Calculated properties

## wurtzite GaN in P63mc, Fe on Ga's site next to a vacancy of N, charge +3, spin 5/2, about C3v symmetry
DD-PBE0 on HSE06 geometries results
summed spin population Σρ(Fe): 4.00 electrons
summed spin population Σρ(Ga): 0.12 electrons
summed spin population Σρ(N): 0.88 electrons

## α-quartz SiO2 in P3221, Fe on Si's site, charge 0, spin 2, about C2 symmetry
PBEsol on HSE06 geometries results
summed spin population Σρ(Fe): 3.12 electrons
summed spin population Σρ(O): 0.81 electrons
summed spin population Σρ(Si): 0.07 electrons

## zinc-blende SiGe, Fe in an interstitial position (Fe_{i}), an ordered alloy, charge 0, spin 1, about Td symmetry
hybrid DFT (HSE06) results
summed spin population Σρ(Fe): 2.33 electrons
summed spin population Σρ(Ge): -0.29 electrons
summed spin population Σρ(Si): -0.04 electrons

## monoclinic HfO2 in P2_1/c, #14, Fe in an interstitial position (Fe_{i}), charge state 0, total spin 1, approximate point group C1
r2SCAN on HSE06 geometries results
summed spin population Σρ(Fe): 2.40 electrons
summed spin population Σρ(Hf): -0.40 electrons
summed spin population Σρ(O): 0.00 electrons

## monoclinic ZrO2 in P2_1/c, #14, Fe-on-Zr substitution (Fe_{Zr}), charge state +2, total spin 3, approximate point group C1
r2SCAN on HSE06 geometries results
summed spin population Σρ(Fe): 3.42 electrons
summed spin population Σρ(O): 2.61 electrons
summed spin population Σρ(Zr): -0.03 electrons

## anatase TiO2 in I41/amd, Fe on Ti's site, charge +1, spin 3/2, about D2d symmetry
DD-PBE0 on HSE06 geometries results
remark: a lower, rearranged state exists
summed spin population Σρ(Fe): 2.65 electrons
summed spin population Σρ(O): 0.31 electrons
summed spin population Σρ(Ti): 0.04 electrons

## diamond cubic Si in Fd-3m, Ga on Si's site next to interstitial Fe, charge +1, spin 2, about Cs symmetry
r2SCAN on HSE06 geometries results
summed spin population Σρ(Fe): 2.82 electrons
summed spin population Σρ(Ga): 0.09 electrons
summed spin population Σρ(Si): 1.09 electrons

## cubic In2O3, Fe-on-In substitution (Fe_{In}), S = 3/2 center of charge +2 and roughly S6 symmetry, on the In site coordinated by 6 O at 2.18 Å on average
hybrid DFT (HSE06) results
summed spin population Σρ(Fe): 3.25 electrons
summed spin population Σρ(In): 0.05 electrons
summed spin population Σρ(O): -0.30 electrons

## beta-Si3N4 in P6_3/m, #176, Fe in an interstitial position (Fe_{i}), q = +1, S = 3/2, approximately S6 symmetry
hybrid DFT (HSE06) results
summed spin population Σρ(Fe): 2.93 electrons
summed spin population Σρ(N): 0.10 electrons
summed spin population Σρ(Si): -0.03 electrons

## wurtzite ZnO, Fe-on-Zn substitution (Fe_{Zn}), spin-5/2 defect with charge +1 in a roughly C_3v configuration
r2SCAN on HSE06 geometries results
summed spin population Σρ(Fe): 4.08 electrons
summed spin population Σρ(O): 0.83 electrons
summed spin population Σρ(Zn): 0.09 electrons

## cassiterite (SnO2), Fe-on-Sn substitution (Fe_{Sn}), charge 0, spin 2, about D2h symmetry
PBEsol on HSE06 geometries results
summed spin population Σρ(Fe): 3.27 electrons
summed spin population Σρ(O): 0.67 electrons
summed spin population Σρ(Sn): 0.06 electrons